First-principles data

ThRu$_{3}$B$_{2}$ [No. 191] was studied in r2SCAN, where its G-modulus equals 110 GPa and its tensile modulus equals 286 GPa. Hf4ZrN4 [I4/m] was studied in r2SCAN, where its G-modulus equals 128 GPa and its tensile modulus equals 326 GPa. Ca$_{2}$YRuO$_{6}$ [No. 7] was studied in r2SCAN, where its G-modulus equals 66 GPa and its tensile modulus equals 172 GPa. La$_{2}$W$_{2}$O$_{9}$ [No. 14] was studied in r2SCAN+U, where its G-modulus equals 50 GPa and its tensile modulus equals 133 GPa. Ti$_{2}$VGe$_{2}$ [No. 127] was studied in r2SCAN, where its G-modulus equals 96 GPa and its tensile modulus equals 235 GPa. Within r2SCAN, thiospinel NiCo$_{2}$S$_{4}$ is found to have a G-modulus of 60 GPa and a tensile modulus of 158 GPa. kiddcreekite Cu$_{6}$SnWS$_{8}$ was studied in r2SCAN, where its G-modulus equals 25 GPa and its tensile modulus equals 67 GPa. Within r2SCAN, Co$_{2}$FeAl [No. 225] is found to have a G-modulus of 120 GPa and a tensile modulus of 302 GPa. HfZr4C5 [I4/mmm] was studied in r2SCAN, where its G-modulus equals 176 GPa and its tensile modulus equals 423 GPa. HfSiS [P4/nmm] was studied in r2SCAN, where its G-modulus equals 98 GPa and its tensile modulus equals 239 GPa. Pt2Au [P-3m1] was studied in r2SCAN, where its G-modulus equals 44 GPa and its tensile modulus equals 125 GPa. Ca$_{3}$LaTe$_{4}$ [No. 221] was studied in r2SCAN, where its G-modulus equals 27 GPa and its tensile modulus equals 67 GPa. Tm$_{3}$InO [No. 221] was studied in r2SCAN+rVV10, where its G-modulus equals 54 GPa and its tensile modulus equals 137 GPa. Within r2SCAN+rVV10, Cs$_{2}$TeO$_{4}$ [No. 62] is found to have a G-modulus of 10 GPa and a tensile modulus of 27 GPa. BaSrMgP$_{2}$ [No. 36] was studied in r2SCAN+rVV10, where its G-modulus equals 29 GPa and its tensile modulus equals 72 GPa. UHf3N4 [R-3m] was studied in r2SCAN, where its G-modulus equals 157 GPa and its tensile modulus equals 390 GPa. Nd2Ta2O7Cl2 [C2/m] was studied in r2SCAN, where its G-modulus equals 64 GPa and its tensile modulus equals 166 GPa. Pt$_{7}$Sn [No. 225] was studied in r2SCAN, where its G-modulus equals 49 GPa and its tensile modulus equals 137 GPa. Within r2SCAN+U, TlGdW2O8 [C2/c] is found to have a G-modulus of 44 GPa and a tensile modulus of 117 GPa. Within r2SCAN+rVV10, MgHgSn$_{2}$As$_{4}$ [No. 82] is found to have a G-modulus of 25 GPa and a tensile modulus of 64 GPa. Within r2SCAN, HfTiIr [No. 74] is found to have a G-modulus of 88 GPa and a tensile modulus of 229 GPa. BiAsTe$_{3}$ [No. 11] was studied in r2SCAN+rVV10, where its G-modulus equals 14 GPa and its tensile modulus equals 37 GPa. ThSi2-type BaGe$_{2}$ [No. 141] was studied in r2SCAN, where its G-modulus equals 22 GPa and its tensile modulus equals 58 GPa. Cu$_{2}$B$_{2}$SeS$_{3}$ [No. 5] was studied in r2SCAN, where its G-modulus equals 64 GPa and its tensile modulus equals 163 GPa.